{"formula": "La2AuIn7", "sg": "No. 99", "xc": "r²SCAN", "width of the hyperbolic region [eV]": 0.00, "interband ε_2 averaged over 800–2500 nm": 51}
{"formula": "TiTa6Mo2", "sg": "No. 12", "xc": "r²SCAN", "width of the hyperbolic region [eV]": 0.00, "interband ε_2 averaged over 800–2500 nm": 44}
{"formula": "ZrTi", "sg": "Amm2", "xc": "r²SCAN", "width of the hyperbolic region [eV]": 0.00, "interband ε_2 averaged over 800–2500 nm": 56}
{"formula": "YSc2Cu3", "sg": "No. 123", "xc": "r²SCAN", "width of the hyperbolic region [eV]": 0.00, "interband ε_2 averaged over 800–2500 nm": 30}
{"formula": "PdAu2Ge4", "sg": "P2/m", "xc": "r²SCAN", "width of the hyperbolic region [eV]": 0.00, "interband ε_2 averaged over 800–2500 nm": 44}
{"formula": "SrAu3Sb", "sg": "No. 63", "xc": "r2SCAN+rVV10", "width of the hyperbolic region [eV]": 0.00, "interband ε_2 averaged over 800–2500 nm": 46}
{"formula": "La2RhCu2", "sg": "No. 12", "xc": "r²SCAN", "width of the hyperbolic region [eV]": 0.00, "interband ε_2 averaged over 800–2500 nm": 36}
{"formula": "Ti4Pd3Zn2", "sg": "No. 164", "xc": "r²SCAN", "width of the hyperbolic region [eV]": 0.00, "interband ε_2 averaged over 800–2500 nm": 45}
{"formula": "Sr3Pd3Al8", "sg": "No. 71", "xc": "r²SCAN", "width of the hyperbolic region [eV]": 0.00, "interband ε_2 averaged over 800–2500 nm": 32}
{"formula": "ScZr2P", "sg": "Cmcm", "xc": "r²SCAN", "width of the hyperbolic region [eV]": 0.00, "interband ε_2 averaged over 800–2500 nm": 27}
{"formula": "Sr2Pd3Zn4Ga", "sg": "No. 115", "xc": "r²SCAN", "width of the hyperbolic region [eV]": 0.00, "interband ε_2 averaged over 800–2500 nm": 40}
{"formula": "V3PN", "sg": "No. 63", "xc": "r²SCAN", "width of the hyperbolic region [eV]": 0.00, "interband ε_2 averaged over 800–2500 nm": 58}
{"formula": "Y5Pt2Au2", "sg": "No. 64", "xc": "r²SCAN", "width of the hyperbolic region [eV]": 0.00, "interband ε_2 averaged over 800–2500 nm": 42}
{"formula": "Y5Pt2Bi", "sg": "I4/mcm", "xc": "r²SCAN", "width of the hyperbolic region [eV]": 0.00, "interband ε_2 averaged over 800–2500 nm": 33}
{"formula": "La2AuAl7", "sg": "No. 99", "xc": "r²SCAN", "width of the hyperbolic region [eV]": 0.00, "interband ε_2 averaged over 800–2500 nm": 50}
{"formula": "Zr6Ga2B", "sg": "P-62m", "xc": "r²SCAN", "width of the hyperbolic region [eV]": 0.00, "interband ε_2 averaged over 800–2500 nm": 26}
{"formula": "MgMoRh6", "sg": "No. 123", "xc": "r²SCAN", "width of the hyperbolic region [eV]": 0.00, "interband ε_2 averaged over 800–2500 nm": 65}
{"formula": "LaNi2Ga", "sg": "No. 51", "xc": "r²SCAN", "width of the hyperbolic region [eV]": 0.00, "interband ε_2 averaged over 800–2500 nm": 47}
{"formula": "Ba2Cu2Zn15", "sg": "R-3m", "xc": "r²SCAN", "width of the hyperbolic region [eV]": 0.00, "interband ε_2 averaged over 800–2500 nm": 60}
{"formula": "La8PtAg2", "sg": "No. 12", "xc": "r²SCAN", "width of the hyperbolic region [eV]": 0.00, "interband ε_2 averaged over 800–2500 nm": 54}
{"formula": "InGaTe", "sg": "No. 156", "xc": "r2SCAN+rVV10", "width of the hyperbolic region [eV]": 0.00, "interband ε_2 averaged over 800–2500 nm": 22}
{"formula": "FrAuSn2", "sg": "Cmcm", "xc": "r²SCAN", "width of the hyperbolic region [eV]": 0.35, "interband ε_2 averaged over 800–2500 nm": 13}
{"formula": "Y3Au2Zn3", "sg": "No. 63", "xc": "r²SCAN", "width of the hyperbolic region [eV]": 0.00, "interband ε_2 averaged over 800–2500 nm": 50}
{"formula": "V2WRu", "sg": "No. 123", "xc": "r²SCAN", "width of the hyperbolic region [eV]": 0.00, "interband ε_2 averaged over 800–2500 nm": 68}
{"formula": "Zr3Mn2Fe", "sg": "No. 123", "xc": "r²SCAN", "width of the hyperbolic region [eV]": 0.00, "interband ε_2 averaged over 800–2500 nm": 27}
{"formula": "Rh2PtZn3", "sg": "No. 164", "xc": "r²SCAN", "width of the hyperbolic region [eV]": 0.00, "interband ε_2 averaged over 800–2500 nm": 17}
{"formula": "Ca3Bi5", "sg": "No. 119", "xc": "r2SCAN+rVV10", "width of the hyperbolic region [eV]": 0.00, "interband ε_2 averaged over 800–2500 nm": 55}
{"formula": "Ba2Pd6InSi", "sg": "No. 166", "xc": "r²SCAN", "width of the hyperbolic region [eV]": 0.00, "interband ε_2 averaged over 800–2500 nm": 35}
{"formula": "Pt2AuIn2", "sg": "Immm", "xc": "r²SCAN", "width of the hyperbolic region [eV]": 0.00, "interband ε_2 averaged over 800–2500 nm": 34}
{"formula": "ordered ZnGa2.25Al2.75", "sg": "No. 65", "xc": "r²SCAN", "width of the hyperbolic region [eV]": 0.00, "interband ε_2 averaged over 800–2500 nm": 117}
{"formula": "SrRhPdAs2", "sg": "No. 119", "xc": "r²SCAN", "width of the hyperbolic region [eV]": 0.00, "interband ε_2 averaged over 800–2500 nm": 24}
{"formula": "Ca2Ir3PdAs4", "sg": "P-4m2", "xc": "r²SCAN", "width of the hyperbolic region [eV]": 0.00, "interband ε_2 averaged over 800–2500 nm": 36}